At the r2SCAN with HSE06 band edges level, the W interstitial in Pb$_2$ZrTiO$_6$ (PZT 50/50) (space group R3m) (in the growth regime where the defect forms most readily) (remark: further charges may be stable) shows a formation energy with Fermi level at valence band top (charge +6) of -7.51 eV, a formation energy with Fermi level at valence band top (charge +5) of -5.05 eV, a formation energy with Fermi level at valence band top (charge +4) of -2.97 eV, a formation energy with Fermi level at valence band top (charge +3) of -0.49 eV, a formation energy with Fermi level at valence band top (charge +2) of 2.25 eV and a formation energy with Fermi level at valence band top (charge +1) of 5.15 eV. At the r2SCAN with HSE06 band edges level, Sb substituting for Sn in inverse spinel zinc orthostannate (space group Imma) (in the growth regime where the defect forms most readily) shows a formation energy with Fermi level at valence band top (charge 0) of 0.52 eV. At the r2SCAN with HSE06 band edges level, interstitial Nb in scheelite LuNbO4 (space group I41/a) (in the growth that favours it most) (remark: further charges may be stable) shows a formation energy with Fermi level at valence band top (charge -1) of 8.19 eV. According to r2SCAN with HSE06 band edges, Sb substituting for Pb in lead titanium oxide (PbTi$_2$O$_6$) (space group C2/m) (Δμ from equilibrium with the host's decomposition products) has a formation energy with Fermi level at valence band top (charge +1) of -1.05 eV. At the r2SCAN+rVV10 with HSE06 band edges level, the H interstitial in ilmenite TiSnO$_3$ (in the growth regime where the defect forms most readily) (remark: further charges may be stable) shows a formation energy with Fermi level at valence band top (charge +1) of 0.22 eV. At the r2SCAN with HSE06 band edges level, Mo on V's site in BaZn3V2O8(OH)2 (space group R-3m) (in the growth that favours it most) (remark: further charges may be stable; By its imaginary polar vibration the perfect crystal would distort at 0 K, and these numbers are for the undistorted form) shows a formation energy with Fermi level at valence band top (charge +1) of -2.42 eV and a formation energy with Fermi level at valence band top (charge 0) of 1.47 eV. At the r2SCAN+rVV10 with HSE06 band edges level, Sn on Ge's site in SnGe7Te8 (space group R3m) (site 9b at 0.17 0.83 0.33, in the growth that favours it most) shows a formation energy with Fermi level at valence band top (charge 0) of 0.03 eV. According to r2SCAN with HSE06 band edges, a Ba antisite on the Zn site in BaZnO$_2$ (barium zincate) (space group P3$_1$21) (in the growth regime where the defect forms most readily) has a formation energy with Fermi level at valence band top (charge +1) of 1.40 eV and a formation energy with Fermi level at valence band top (charge 0) of 2.38 eV. According to r2SCAN with HSE06 band edges, Sc substituting for Hf in rutile hafnia (space group P4$_2$/mnm) (in the growth regime where the defect forms most readily) has a formation energy with Fermi level at valence band top (charge 0) of 1.80 eV and a formation energy with Fermi level at valence band top (charge -1) of 2.42 eV. According to r2SCAN+rVV10 with HSE06 band edges, Sb substituting for Sn in alpha-tin monoselenide (space group Pnma) (in the growth regime where the defect forms most readily) (remark: further charges may be stable) has a formation energy with Fermi level at valence band top (charge -1) of 1.98 eV. At the r2SCAN with HSE06 band edges level, Mo substituting for Nb in Nb$_2$O$_5$ (niobium(V) oxide) (space group P1) (1a site, fractional coordinates 0.71, 0.47, 0.0, growth limit where the defect forms most readily) (remark: further charges may be stable) shows a formation energy with Fermi level at valence band top (charge +1) of -2.30 eV and a formation energy with Fermi level at valence band top (charge 0) of 0.29 eV. According to r2SCAN with HSE06 band edges, S on P's site in YZnPO (space group R-3m) (in the growth that favours it most) (remark: further charges may be stable) has a formation energy with Fermi level at valence band top (charge +1) of 0.15 eV. According to r2SCAN with HSE06 band edges, Cl on O's site in GaGeO3 (space group P-31m) (in the growth that favours it most) has a formation energy with Fermi level at valence band top (charge +1) of -1.05 eV. At the r2SCAN+rVV10 with HSE06 band edges level, a Mg self-interstitial in sodium magnesium telluride (Na$_{14}$Mg$_2$Te$_9$) (space group P-3) (in the growth regime where the defect forms most readily) shows a formation energy with Fermi level at valence band top (charge +2) of -3.28 eV. According to r2SCAN with HSE06 band edges, Cl substituting for O in orthorhombic barium germanate (4a site, fractional coordinates 0.24, 0.62, 0.68, growth limit where the defect forms most readily) has a formation energy with Fermi level at valence band top (charge +1) of -1.67 eV. According to r2SCAN with HSE06 band edges, Nb substituting for Ti in gallium titanium oxide (Ga$_4$TiO$_8$) (space group C2/m) (in the growth regime where the defect forms most readily) (remark: further charges may be stable) has a formation energy with Fermi level at valence band top (charge +1) of -3.36 eV, a formation energy with Fermi level at valence band top (charge 0) of 0.07 eV and a formation energy with Fermi level at valence band top (charge -1) of 4.58 eV. At the r2SCAN with HSE06 band edges level, a Ba self-interstitial in hexagonal BTO (in the growth regime where the defect forms most readily) (remark: The perfect crystal gains by a distortion that a defect or a carrier set off in another calculation, so it is probably unstable at 0 K, and these numbers are for the undistorted form) shows a formation energy with Fermi level at valence band top (charge +2) of 0.58 eV and a formation energy with Fermi level at valence band top (charge +1) of 3.62 eV. According to r2SCAN with HSE06 band edges, a Ba self-interstitial in BaTi$_5$O$_{11}$ (barium pentatitanate) (space group P2$_1$/c) (in the growth regime where the defect forms most readily) has a formation energy with Fermi level at valence band top (charge +2) of -2.01 eV and a formation energy with Fermi level at valence band top (charge +1) of 1.76 eV. According to r2SCAN with HSE06 band edges, Cl substituting for O in Ca$_5$Si$_2$O$_8$(CO$_3$) (space group P2$_1$/c) (crystallographic site 4e at (0.03, 0.15, 0.62), synthesis conditions most favoring the defect) (remark: further charges may be stable) has a formation energy with Fermi level at valence band top (charge +1) of -0.80 eV. At the r2SCAN with HSE06 band edges level, a Li antisite on the Hf site in Li$_2$HfO$_3$ (lithium hafnate) (space group C2/c) (in the growth regime where the defect forms most readily) shows a formation energy with Fermi level at valence band top (charge -2) of 6.44 eV and a formation energy with Fermi level at valence band top (charge -3) of 8.37 eV. According to r2SCAN with HSE06 band edges, a Hf antisite on the Mg site in magnesium hafnium oxide (MgHf$_2$O$_5$) (space group Cmcm) (in the growth regime where the defect forms most readily) has a formation energy with Fermi level at valence band top (charge -4) of 25.36 eV. According to r2SCAN with HSE06 band edges, an Al antisite on the Nb site in cubic double perovskite strontium aluminum niobate (in the growth regime where the defect forms most readily) has a formation energy with Fermi level at valence band top (charge -1) of 3.10 eV and a formation energy with Fermi level at valence band top (charge -2) of 4.31 eV. At the r2SCAN with HSE06 band edges level, La substituting for Ba in BaZn(BO$_3$)F (space group P-6) (in the growth regime where the defect forms most readily) (remark: further charges may be stable) shows a formation energy with Fermi level at valence band top (charge +1) of -2.54 eV. According to r2SCAN with HSE06 band edges, W substituting for As in BaAs$_2$O$_6$ (space group C2/c) (crystallographic site 4e at (0, 0.69, 0.25), synthesis conditions most favoring the defect) has a formation energy with Fermi level at valence band top (charge +1) of -1.66 eV, a formation energy with Fermi level at valence band top (charge 0) of 2.20 eV and a formation energy with Fermi level at valence band top (charge -1) of 4.89 eV. At the r2SCAN with HSE06 band edges level, Al substituting for Mg in copper magnesium titanium sulfide (Cu$_2$MgTiS$_4$) (space group I-42m) (in the growth regime where the defect forms most readily) (remark: further charges may be stable) shows a formation energy with Fermi level at valence band top (charge -1) of 2.94 eV. According to r2SCAN with HSE06 band edges, S substituting for N in Ge$_3$N$_4$ (germanium(IV) nitride) (space group P31c) (6c site (0.0, 0.68, 0.04), in equilibrium with the host's decomposition products) has a formation energy with Fermi level at valence band top (charge +1) of -0.04 eV. At the r2SCAN with HSE06 band edges level, Gd substituting for Zn in ZnInGaO$_4$ (indium gallium zinc oxide) (space group R3m) (in the growth regime where the defect forms most readily) (remark: further charges may be stable) shows a formation energy with Fermi level at valence band top (charge +1) of -1.85 eV and a formation energy with Fermi level at valence band top (charge 0) of 1.13 eV. According to r2SCAN with HSE06 band edges, Pr substituting for Cd in cadmium beryllium oxide (Cd$_2$BeO$_3$) (space group Cmc2$_1$) (in the growth regime where the defect forms most readily) (remark: further charges may be stable) has a formation energy with Fermi level at valence band top (charge 0) of 0.38 eV. According to r2SCAN with HSE06 band edges, Cl on O's site in Mg3Nb6O11 (space group P-3m1) (site 2d at 1/3 2/3 0.81, in the growth that favours it most) (remark: further charges may be stable) has a formation energy with Fermi level at valence band top (charge +1) of 0.27 eV. At the r2SCAN with HSE06 band edges level, F substituting for O in barium vanadium oxide (BaV$_8$O$_{21}$) (space group P-1) (most favourable growth environment for this defect, position 2i, (x, y, z) = (0.32, 0.69, 0.74)) (remark: further charges may be stable) shows a formation energy with Fermi level at valence band top (charge 0) of -0.07 eV. At the r2SCAN with HSE06 band edges level, a Ba antisite on the Y site in double perovskite barium yttrium tantalate (space group Fm-3m) (in the growth regime where the defect forms most readily) (remark: further charges may be stable; The perfect crystal gains by a distortion that a defect or a carrier set off in another calculation, so it is probably unstable at 0 K, and these numbers are for the undistorted form) shows a formation energy with Fermi level at valence band top (charge 0) of 1.92 eV and a formation energy with Fermi level at valence band top (charge -1) of 2.98 eV. According to r2SCAN with HSE06 band edges, Pb substituting for Bi in rhombohedral perovskite BiAlO$_3$ (in the growth regime where the defect forms most readily) (remark: further charges may be stable) has a formation energy with Fermi level at valence band top (charge +1) of -0.18 eV.